Simulation summary

Formula	Space group	Method	Result
monoclinic Mn4MgO8	C2/m	r²SCAN+U	V_zz at the Mg nucleus -2.68 ×10²¹ V/m²; EFG asymmetry parameter η at the Mg site 0.36; unsigned quadrupole coupling constant (QCC) of Mg 12.9 MHz; highest NQR transition frequency for Mg 3.77 MHz
tetragonal Rh3FeHf4	P4/mmm	r2SCAN meta-GGA	V_zz at the Fe nucleus 1.90 ×10²¹ V/m²; EFG asymmetry parameter η at the Fe site 0.00
Cs2PbAt2Cl2	I4/mmm	r²SCAN+rVV10	V_zz at the Cs nucleus 0.82 ×10²¹ V/m²; EFG asymmetry parameter η at the Cs site 0.00; unsigned quadrupole coupling constant (QCC) of Cs 0.068 MHz; highest NQR transition frequency for Cs 0.014 MHz; V_zz at the Pb nucleus -22.6 ×10²¹ V/m²; EFG asymmetry parameter η at the Pb site 0.00
La4YS4	I4/m	r²SCAN+rVV10	V_zz at the La nucleus 2.24 ×10²¹ V/m²; EFG asymmetry parameter η at the La site 0.28; unsigned quadrupole coupling constant (QCC) of La 11.2 MHz; highest NQR transition frequency for La 2.38 MHz; V_zz at the Y nucleus 3.81 ×10²¹ V/m²; EFG asymmetry parameter η at the Y site 0.00
orthorhombic Bi2InK2Cs	Ibam	r²SCAN+rVV10	V_zz at the Bi nucleus -52.6 ×10²¹ V/m²; EFG asymmetry parameter η at the Bi site 0.42; unsigned quadrupole coupling constant (QCC) of Bi 537 MHz; highest NQR transition frequency for Bi 88.2 MHz
monoclinic ZnPt4Si3	Pm	r2SCAN meta-GGA	V_zz at the Zn nucleus -2.64 ×10²¹ V/m²; EFG asymmetry parameter η at the Zn site 0.12; unsigned quadrupole coupling constant (QCC) of Zn 7.77 MHz; highest NQR transition frequency for Zn 2.32 MHz
La2YRh2	P4/mbm	r2SCAN meta-GGA	V_zz at the Rh nucleus -3.45 ×10²¹ V/m²; EFG asymmetry parameter η at the Rh site 0.58
monoclinic Au5Mg	C2/m	r2SCAN meta-GGA	V_zz at the Mg nucleus -0.31 ×10²¹ V/m²; EFG asymmetry parameter η at the Mg site 0.64; unsigned quadrupole coupling constant (QCC) of Mg 1.47 MHz; highest NQR transition frequency for Mg 0.412 MHz
tetragonal CuZrGeSb	P4/nmm	r2SCAN meta-GGA	V_zz at the Sb nucleus 12.9 ×10²¹ V/m²; EFG asymmetry parameter η at the Sb site 0.00; unsigned quadrupole coupling constant (QCC) of Sb 169 MHz; highest NQR transition frequency for Sb 50.7 MHz
monoclinic Ag5AsS5	C2/m	r2SCAN meta-GGA	V_zz at the As nucleus 2.52 ×10²¹ V/m²; EFG asymmetry parameter η at the As site 0.41; unsigned quadrupole coupling constant (QCC) of As 18.9 MHz; highest NQR transition frequency for As 9.72 MHz
Cs2PdH6	Fm-3m	r2SCAN meta-GGA	V_zz at the Cs nucleus 0.00 ×10²¹ V/m²; V_zz at the Pd nucleus 0.00 ×10²¹ V/m²; V_zz at the H nucleus 1.09 ×10²¹ V/m²; EFG asymmetry parameter η at the H site 0.00; unsigned quadrupole coupling constant (QCC) of H 0.076 MHz; highest NQR transition frequency for H 0.057 MHz
triclinic C16H10CdN4O4S2	P-1	r²SCAN+rVV10	V_zz at the Cd nucleus 9.22 ×10²¹ V/m²; EFG asymmetry parameter η at the Cd site 0.22
orthorhombic Y4N3F	Cmmm	r2SCAN meta-GGA	V_zz at the F nucleus 0.35 ×10²¹ V/m²; EFG asymmetry parameter η at the F site 0.98
Ti2WZn	P4/mmm	r2SCAN meta-GGA	V_zz at the Ti nucleus 1.17 ×10²¹ V/m²; EFG asymmetry parameter η at the Ti site 0.00; unsigned quadrupole coupling constant (QCC) of Ti 6.99 MHz; highest NQR transition frequency for Ti 1.50 MHz; V_zz at the W nucleus 23.7 ×10²¹ V/m²; EFG asymmetry parameter η at the W site 0.00
Sc2NiAl	P4/mmm	r2SCAN meta-GGA	V_zz at the Sc nucleus 0.85 ×10²¹ V/m²; EFG asymmetry parameter η at the Sc site 0.00; unsigned quadrupole coupling constant (QCC) of Sc 4.54 MHz; highest NQR transition frequency for Sc 0.972 MHz; V_zz at the Ni nucleus -0.11 ×10²¹ V/m²; EFG asymmetry parameter η at the Ni site 0.00
cubic IrRhMg6Sr2	Fm-3m	r2SCAN meta-GGA	V_zz at the Ir nucleus 0.00 ×10²¹ V/m²
Cu2AgZn2	P4/mbm	r2SCAN meta-GGA	V_zz at the Cu nucleus -1.72 ×10²¹ V/m²; EFG asymmetry parameter η at the Cu site 0.63; unsigned quadrupole coupling constant (QCC) of Cu 9.17 MHz; highest NQR transition frequency for Cu 4.88 MHz; V_zz at the Ag nucleus 2.64 ×10²¹ V/m²; EFG asymmetry parameter η at the Ag site 0.00
orthorhombic Er3O2F5	Pnma	r2SCAN meta-GGA	V_zz at the O nucleus -0.79 ×10²¹ V/m²; EFG asymmetry parameter η at the O site 0.62; unsigned quadrupole coupling constant (QCC) of O 0.489 MHz; highest NQR transition frequency for O 0.138 MHz
rhombohedral Sc3NaCl8	R-3m	r²SCAN+rVV10	V_zz at the Na nucleus 0.07 ×10²¹ V/m²; EFG asymmetry parameter η at the Na site 0.00; unsigned quadrupole coupling constant (QCC) of Na 0.174 MHz; highest NQR transition frequency for Na 0.087 MHz; V_zz at the Sc nucleus -0.38 ×10²¹ V/m²; EFG asymmetry parameter η at the Sc site 0.33
Fr2VBr6	I4/mmm	r²SCAN+U+rVV10	V_zz at the Fr nucleus -3.19 ×10²¹ V/m²; EFG asymmetry parameter η at the Fr site 0.37; V_zz at the V nucleus 9.11 ×10²¹ V/m²; EFG asymmetry parameter η at the V site 0.05; unsigned quadrupole coupling constant (QCC) of V 11.5 MHz; highest NQR transition frequency for V 2.45 MHz
LaLuO3	R-3c	r2SCAN meta-GGA	V_zz at the La nucleus 24.4 ×10²¹ V/m²; EFG asymmetry parameter η at the La site 0.00; unsigned quadrupole coupling constant (QCC) of La 121 MHz; highest NQR transition frequency for La 26.0 MHz; V_zz at the Lu nucleus 10.4 ×10²¹ V/m²; EFG asymmetry parameter η at the Lu site 0.00
tetragonal PdNi3Y2Ge4	P-4m2	r2SCAN meta-GGA	V_zz at the Y nucleus 1.78 ×10²¹ V/m²; EFG asymmetry parameter η at the Y site 0.01; V_zz at the Pd nucleus 0.92 ×10²¹ V/m²; EFG asymmetry parameter η at the Pd site 0.00; unsigned quadrupole coupling constant (QCC) of Pd 14.7 MHz; highest NQR transition frequency for Pd 4.42 MHz
Na4Y3SbTe8	R-3m	r²SCAN+rVV10	V_zz at the Y nucleus -0.38 ×10²¹ V/m²; EFG asymmetry parameter η at the Y site 0.98; V_zz at the Sb nucleus -2.63 ×10²¹ V/m²; EFG asymmetry parameter η at the Sb site 0.00; unsigned quadrupole coupling constant (QCC) of Sb 34.6 MHz; highest NQR transition frequency for Sb 10.4 MHz
monoclinic ZnBa2GeO	P2_1/m	r²SCAN+rVV10	V_zz at the Zn nucleus 12.7 ×10²¹ V/m²; EFG asymmetry parameter η at the Zn site 0.30; unsigned quadrupole coupling constant (QCC) of Zn 37.4 MHz; highest NQR transition frequency for Zn 11.0 MHz; V_zz at the Ge nucleus -2.74 ×10²¹ V/m²; EFG asymmetry parameter η at the Ge site 0.93